Calculated properties

| crystal | system | method | remark | result |
|---|---|---|---|---|
| cleavage of Si-O in Si(OH)3-OC2H5 (cluster model for deposited SiO2) by H3PO4, in water | explicit solvation by 3 further H2O, 1 mol dm⁻³ etchant, by an associative mechanism | ωB97M-V/SMD//B3LYP-D4 | this method missed its lab check | Δ‡G at 25 °C (greatest increase from the reactants or any preceding local minimum) 63.7 kJ/mol; log10(k_Eyring/s⁻¹) per bond at 25 °C with 1 mol/L etchant 1.6; dilute-limit log k at 25 °C (k = second-order Eyring rate constant per bond in M⁻¹ s⁻¹) 1.6 |
| aqueous-phase Si–O bond scission by H3PO4 + H3O⁺ in the SiO2 model cluster SiF3-OSi(OH)3 | 3 more H2O in the explicit shell, preassociated etchant at 1 mol/L, a further (second) alternative to the lowest route, associative | r2SCAN-D4/SMD//B3LYP-D4 | this method missed its lab check | Δ‡G at 25 °C (greatest increase from the reactants or any preceding local minimum) 64.2 kJ/mol |
| the aqueous cleavage of the Ge-O bond of GeH(GeH3)2-OH (a cluster model of germanium) by OH⁻ | 3 further explicit waters, etchant at 1 mol/L, associative path | ωB97M-V/SMD//B3LYP-D4 | this method missed its lab check | Δ‡G at 25 °C (greatest increase from the reactants or any preceding local minimum) 36.5 kJ/mol; log10(k_Eyring/s⁻¹) per bond at 25 °C with 1 mol/L etchant 6.4; dilute-limit log k at 25 °C (k = second-order Eyring rate constant per bond in M⁻¹ s⁻¹) 6.4 |
| the aqueous cleavage of the Si-H bond of SiH(NH2)2-H (a cluster model of hydrogen-rich nitride or polysilazane) by HF2⁻ | 3 further explicit waters, etchant at 1 mol/L, an alternative to the lowest path found, associative path | PBE0-D3(BJ)/SMD//B3LYP-D4 | this method missed its lab check | Δ‡G at 25 °C (greatest increase from the reactants or any preceding local minimum) 89.4 kJ/mol |
| aqueous cleavage of the Si-O bond of Si(OH)3-OH by water (helped by acetic acid) | explicit solvation by 3 further H2O, 1 mol dm⁻³ etchant, by an associative mechanism | LC-ωPBE-D3(BJ)/SMD//B3LYP-D4 | this method missed its lab check | Δ‡G at 25 °C (greatest increase from the reactants or any preceding local minimum) 66.9 kJ/mol; log10(k_Eyring/s⁻¹) per bond at 25 °C with 1 mol/L etchant 1.1 |
| oxidation of the Ge–Te bond in the GeTe cluster model GeH2(OH)-TeGeH3 by Br2 in aqueous solution | with 3 extra water molecules treated explicitly, 1 mol L⁻¹ etchant, oxidation via a multistep mechanism | LC-ωPBE-D3(BJ)/SMD//B3LYP-D4 | this method missed its lab check | Δ‡G at 25 °C (greatest increase from the reactants or any preceding local minimum) 24.0 kJ/mol; log10(k_Eyring/s⁻¹) per bond at 25 °C with 1 mol/L etchant 8.6 |
| aqueous scission of the Si-Si bond in SiH2-Si by F⁻ together with NH4⁺ on the edge of a 10-atom silicon cage terminated with H, a cluster model of Si (100) | 3 additional explicit water molecules, 1 M preassociated etchant, associative pathway | ωB97M-V/SMD//B3LYP-D4 | this method missed its lab check | Δ‡G at 25 °C (greatest increase from the reactants or any preceding local minimum) 96.6 kJ/mol; log10 of the pseudo-first-order Eyring rate constant per bond in s⁻¹ at 25 °C and 1 mol/L preassociated etchant -4.1 |
| aqueous reaction of water with the MoO3 model cluster MoO2(OH)-OMoO2OH that breaks the Mo–O bond | hydrolysis pathway, in pure water, 6 extra water molecules treated explicitly | r2SCAN-D4/SMD//B3LYP-D4 | this method missed its lab check; the metal has fewer neighbors than in many solids, so may react far more easily than its film; the metal may hold too few waters; ωB97M-V's barriers on metals are below measured ones; forms with a further bridge, which can be much lower, were left out | Δ‡G at 25 °C (greatest increase from the reactants or any preceding local minimum) 51.4 kJ/mol; log10 of the reaction rate per bond in 1/s from the Eyring equation for pure water at 25 °C 3.8 |
| acid hydrolysis of the Si-O bond in Si(OH)3-OH by aqueous H3O⁺ | explicit solvation by 4 further H2O, 1 mol dm⁻³ etchant, associative mechanism as an alternative to the lowest route found | PBE0-D3(BJ)/SMD//B3LYP-D4 | this method missed its lab check; probably too high, as the hydronium must stay beside the bond | Δ‡G at 25 °C (greatest increase from the reactants or any preceding local minimum) 73.3 kJ/mol |
| splitting of the Si–Si linkage in SiHF2-SiH3 (a molecular model of silicon) by the combined action of HF and H3O⁺ in water | 3 additional explicit water molecules, 1 M preassociated etchant, associative pathway | DLPNO-CCSD(T)/CBS//B3LYP-D4 plus ωB97M-V/SMD solvation | this method missed its lab check | Δ‡G at 25 °C (greatest increase from the reactants or any preceding local minimum) 119.5 kJ/mol; log10 of the pseudo-first-order Eyring rate constant per bond in s⁻¹ at 25 °C and 1 mol/L preassociated etchant -8.1 |
| Ga-O bond breaking by HF(aq) in Ga2O3 modeled as a GaF2(H2O)-OGa(OH)2(H2O) cluster | 3 extra explicit H2O, [etchant] = 1 M, incoming ligand coordinates to the metal first | ωB97M-V/SMD//B3LYP-D4 | this method missed its lab check; the metal has fewer neighbors than in many solids, so may react far more easily than its film; the metal may hold too few waters; ωB97M-V's barriers on metals are below measured ones; forms with a further bridge, which can be much lower, were left out | Δ‡G at 25 °C (greatest increase from the reactants or any preceding local minimum) 44.9 kJ/mol; log10(k_Eyring/s⁻¹) per bond at 25 °C with 1 mol/L etchant 4.9 |
| oxidation of the Si-Si bond in the silicon cluster model Si(SiH3)(OH)2-SiH3 by H2O2 in aqueous solution | with 4 extra water molecules treated explicitly, 1 mol L⁻¹ etchant, oxidation via a multistep mechanism | r2SCAN-D4/SMD//B3LYP-D4 | this method missed its lab check | Δ‡G at 25 °C (greatest increase from the reactants or any preceding local minimum) 58.9 kJ/mol; log10(k_Eyring/s⁻¹) per bond at 25 °C with 1 mol/L etchant 2.5 |
| the aqueous oxidation of the Si-H bond of SiH(CH3)2-H (a cluster model of hydrogen-rich SiC or SiCO) by H2O2 | 3 further explicit waters, etchant at 1 mol/L, one-step oxidation | DLPNO-CCSD(T)/CBS//B3LYP-D4 plus ωB97M-V/SMD solvation | this method missed its lab check; another saddle is lower in this method | Δ‡G at 25 °C (greatest increase from the reactants or any preceding local minimum) 152.3 kJ/mol; log10(k_Eyring/s⁻¹) per bond at 25 °C with 1 mol/L etchant -13.9 |
| the aqueous cleavage of the Zn-O bond of Zn(OH)(H2O)2-OZn(OH)(H2O)2 (a cluster model of an oxide of In, Ga, Zn or Sn, such as IGZO or ITO) by HBr | 3 further explicit waters, etchant at 1 mol/L, its parts already together, a path on which the metal first binds the new group | ωB97M-V/C-PCM//B3LYP-D4 | this method missed its lab check; the metal has fewer neighbors than in many solids, so may react far more easily than its film; the metal may hold too few waters; ωB97M-V's barriers on metals are below measured ones; forms with a further bridge, which can be much lower, were left out | Δ‡G at 25 °C (greatest increase from the reactants or any preceding local minimum) 41.6 kJ/mol; log10 of the pseudo-first-order Eyring rate constant per bond in s⁻¹ at 25 °C and 1 mol/L preassociated etchant 5.5 |
| the aqueous oxidation of the Ge-Si bond of GeH(SiH3)(OH)-SiH3 (a cluster model of SiGe) by H2O2 with NH3 | 3 further explicit waters, etchant at 1 mol/L, its parts already together, multistep oxidation | r2SCAN-D4/SMD//B3LYP-D4 | this method missed its lab check; ωB97M-V's barriers for Ge and SiGe are far above those from measured etch rates | Δ‡G at 25 °C (greatest increase from the reactants or any preceding local minimum) 44.8 kJ/mol; log10 of the pseudo-first-order Eyring rate constant per bond in s⁻¹ at 25 °C and 1 mol/L preassociated etchant 4.9 |
| aqueous cleavage of the Si-O bond of Si(OH)3-OAs(OH)2 (a cluster model of arsenic-doped oxide) by HF with HCl | 3 additional explicit water molecules, 1 M preassociated etchant, associative pathway | PBE0-D3(BJ)/SMD//B3LYP-D4 | this method missed its lab check | Δ‡G at 25 °C (greatest increase from the reactants or any preceding local minimum) 45.3 kJ/mol; log10 of the pseudo-first-order Eyring rate constant per bond in s⁻¹ at 25 °C and 1 mol/L preassociated etchant 4.8 |
| Cd-S bond breaking by HCl(aq) in CdS modeled as a Cd(OH)(H2O)2-SH cluster | explicit solvation by 3 extra waters, 1 molar etchant in preassociated form, bond from metal to entering group formed first | LC-ωPBE-D3(BJ)/SMD//B3LYP-D4 | this method missed its lab check; the metal has fewer neighbors than in many solids, so may react far more easily than its film; the metal may hold too few waters; ωB97M-V's barriers on metals are below measured ones | Δ‡G at 25 °C (greatest increase from the reactants or any preceding local minimum) 60.6 kJ/mol; log10 of the pseudo-first-order Eyring rate constant per bond in s⁻¹ at 25 °C and 1 mol/L preassociated etchant 2.2 |
| the aqueous cleavage of the Si-Br bond of Si(SiH3)3-Br (a cluster model of silicon after a halogen's etch) by F⁻ | 6 further explicit waters, etchant at 1 mol/L, associative path | LC-ωPBE-D3(BJ)/SMD//B3LYP-D4 | this method missed its lab check; rough, as its top isn't a saddle | Δ‡G at 25 °C (greatest increase from the reactants or any preceding local minimum) 26.5 kJ/mol; log10(k_Eyring/s⁻¹) per bond at 25 °C with 1 mol/L etchant 8.2 |
| oxidation of the In–As bond in the InAs cluster model In(OH)2(H2O)-AsH2 by H2O2 in aqueous solution | 1 further explicit water, etchant at 1 mol/L, a second alternative to the lowest path found, multistep oxidation | ωB97M-V/SMD//B3LYP-D4 | this method missed its lab check; probably too high, as this functional overestimates saddles with a long O-O bond; the metal has fewer neighbors than in many solids, so may react far more easily than its film; the metal may hold too few waters; ωB97M-V's barriers on metals are below measured ones | Δ‡G at 25 °C (greatest increase from the reactants or any preceding local minimum) 130.2 kJ/mol |
| splitting of the germanium model compound Ge(GeH3)2(OH)-GeH3 at the Ge-Ge bond by the NH2O⁻ anion in water | explicit solvation by 3 further H2O, 1 mol dm⁻³ etchant, associative mechanism as an alternative to the lowest route found | LC-ωPBE-D3(BJ)/SMD//B3LYP-D4 | this method missed its lab check; ωB97M-V's barriers for Ge and SiGe are far above those from measured etch rates | Δ‡G at 25 °C (greatest increase from the reactants or any preceding local minimum) 94.4 kJ/mol |
| aqueous cleavage of the Si-Si bond of Si(OH)3-SiH2CH3 (a cluster model of carbon-doped silicon) by water | +3 explicit H2O, pure H2O, associative | LC-ωPBE-D3(BJ)/SMD//B3LYP-D4 | this method missed its lab check | Δ‡G at 25 °C (greatest increase from the reactants or any preceding local minimum) 139.6 kJ/mol; log10 of the reaction rate per bond in 1/s from the Eyring equation for pure water at 25 °C -11.7 |
| aqueous cleavage of the Si-O bond of Si(OSiH3)2(O⁻)-OSiH3 (a cluster model of SiO2 in an alkali) by HF with H3O⁺ | 3 additional explicit water molecules, 1 M preassociated etchant, associative pathway | ωB97M-V/SMD//B3LYP-D4 | this method missed its lab check | Δ‡G at 25 °C (greatest increase from the reactants or any preceding local minimum) 36.8 kJ/mol; log10 of the pseudo-first-order Eyring rate constant per bond in s⁻¹ at 25 °C and 1 mol/L preassociated etchant 6.3 |
| splitting of the Si-H bond of the SiGeSn model compound Si(SiH3)(SnH3)(OH)-H by the F⁻ anion in water | explicit solvation by 3 further H2O, 1 mol dm⁻³ etchant, by an associative mechanism | PBE0-D3(BJ)/SMD//B3LYP-D4 | this method missed its lab check | Δ‡G at 25 °C (greatest increase from the reactants or any preceding local minimum) 78.6 kJ/mol; log10(k_Eyring/s⁻¹) per bond at 25 °C with 1 mol/L etchant -1.0 |
| Ge-N bond-breaking reaction in wet etching of an oxidized germanium nitride surface (modeled as the cluster GeF3-NH2) by aqueous HF2⁻ | explicit solvation by 3 further H2O, 1 mol dm⁻³ etchant, by an associative mechanism | LC-ωPBE-D3(BJ)/SMD//B3LYP-D4 | this method missed its lab check; another path, with a much lower barrier, may be taken instead | Δ‡G at 25 °C (greatest increase from the reactants or any preceding local minimum) 72.1 kJ/mol; log10(k_Eyring/s⁻¹) per bond at 25 °C with 1 mol/L etchant 0.2 |